First-principles data

[DD-RSH-CAM] Rb5LiO2Te (P4/mmm), Rb-on-Li antisite defect: transition level above valence band (+1/0) = 1.94 eV, transition level below conduction band (+1/0) = 1.66 eV
[r2SCAN+U] (100)-oriented K2Mn(SO4)2·2H2O surface (P-1), O-terminated, with O, O and H beneath: outer atoms move out from slab middle (O) = -0.10 Å